Simulation summary

SrIrNiSb2 [P4/nmm], (100) surface, 6.8 Å film; r²SCAN; WF 3.80 eV
Zr$_{3}$As$_{2}$, thin film exposing the (001) face, around 10 angstroms thick, outermost zirconium swapped out for titanium; HSE (remark: doubtful); WF 3.78 eV
CaCo2SiP [I4mm], (100) surface, 3.8 Å film; v2-sregTM; WF 4.05 eV
Y$_{2}$ScAu$_{2}$ [P4/mbm, no. 127], (100) face, film 11.9 angstroms in thickness; GGA-PBEsol; WF 3.36 eV
MgRuRhSi [F$\bar{4}$3m, no. 216], (110) face, film 6.3 angstroms in thickness; LDA; WF 4.61 eV
Y$_{3}$Ag$_{2}$Al [P$\bar{3}$m1, no. 164], (10$\bar{1}$0) face, film 4.4 angstroms in thickness; rev-vdW-DF2; WF 3.30 eV
HfAuCuIn [F$\bar{4}$3m, no. 216], (110) face, film 6.9 angstroms in thickness; optB88-vdW; WF 4.82 eV
Pd$_{4}$Al [P2$_{1}$3, no. 198], (001) face, film 13.2 angstroms in thickness; HSE; WF 4.60 eV